| compound | space group | functional | free-carrier plasma frequency [eV] | Fermi velocity v_F (rms) [×10⁵ m/s] | ρ_0 × λ [×10⁻¹⁶ Ω m²] | plasma frequency along the direction where it is lowest [eV] | largest principal plasma frequency [eV] | ρ × λ (best axis) [×10⁻¹⁶ Ω m²] |
|---|---|---|---|---|---|---|---|---|
| SrNi₂Rh | #160 | r2SCAN meta-GGA | 3.68 | 3.40 | 16.2 | 2.04 | 4.27 | 11.6 |
| Ni₂₅Ge₉ | #147 | r2SCAN meta-GGA | 2.35 | 1.94 | 18.8 | 2.11 | 2.46 | 17.3 |
| CuAuSn₂Se₄ | #42 | r2SCAN+rVV10 | 2.74 | 3.83 | 30.0 | 1.92 | 3.87 | 18.0 |
| Mg₂Rh₅SiP₂ | #127 | r2SCAN meta-GGA | 4.50 | 6.03 | 16.5 | 2.93 | 6.59 | 7.90 |
| Sr2Pt4Al3 | Cmce | r2SCAN meta-GGA | 3.54 | 4.85 | 20.8 | 3.23 | 3.78 | 17.8 |
| LaYNi₂ | #38 | r2SCAN meta-GGA | 3.98 | 4.29 | 13.9 | 3.08 | 4.51 | 11.2 |
| SrPd₄Sn₂ | #136 | r2SCAN meta-GGA | 4.21 | 4.70 | 14.6 | 3.79 | 4.93 | 13.0 |
| Ca₂IrPt₃Sn₄ | #115 | r2SCAN meta-GGA | 4.34 | 6.71 | 18.1 | 3.14 | 4.83 | 14.3 |